r2SCAN meta-GGA run on Ti2MnCu2Hg2 (space group I4/mmm) finished: site magnetic moment (max.) = 0.36 μ_B, spontaneous magnetization = 0.00 T, Fermi-level spin polarization magnitude = 0.00 %
r2SCAN+rVV10 run on Y3AsSe3 (space group Immm) finished: net magnetic moment μ = 0.00 Bohr magnetons per atom
r2SCAN meta-GGA run on BeAl₂ThN₄ (space group I4̄2m) finished: shear modulus of elasticity = 48 GPa, Young modulus = 129 GPa
r2SCAN meta-GGA run on ZnIr₂S₄ (space group C2/m) finished: net magnetic moment μ = 0.00 Bohr magnetons per atom
r2SCAN+rVV10 run on BaSnN₂ (space group R3̄m) finished: E_f = -0.30 eV atom⁻¹
r2SCAN meta-GGA run on (0 1 0) Pb₈Zr₅Ti₃O₂₄ surface (space group Pm) (remark: from the mean of two faces 0.4 eV apart; a learned potential puts a cut that couldn't be used 0.09 J/m² lower) finished: electron affinity (semilocal DFT) = 2.50 eV, depth of the valence band maximum below the vacuum level in semilocal DFT = 5.46 eV
HSE06 hybrid DFT run on Li₃Zn₄GaAl₂Si₁₀S₁₀ (space group Cm) finished: theoretical direct band gap = 1.17 eV
r2SCAN meta-GGA run on La₂Ir₂Al (space group C2/c) finished: bulk elastic modulus = 105 GPa
HSEsol run on La₃BiO₆ (space group Ia3̄) finished: volume per atom = 17.6 Å³ per atom
r2SCAN meta-GGA run on Fe3Ge (space group Pm-3m) finished: shear modulus of elasticity = 74 GPa, Young modulus = 193 GPa
r2SCAN+U run on O1-nickel dioxide (space group P3̄m1) finished: crystal density = 4.89 g/cm^3, ΔE vs. competing phases = 144 meV per atom
r2SCAN meta-GGA run on RbBa₂Pt₈ (space group R3m) finished: E_f = -0.52 eV atom⁻¹